Computed values

Cu$_{2}$InGaS$_{4}$ (I-4), $\mathrm{Mg_{In}}$ defect by r2SCAN with HSE06 band edges -> (0/−) defect level above the top of the valence band 0.08 eV, (0/−) defect level below the bottom of the conduction band 1.59 eV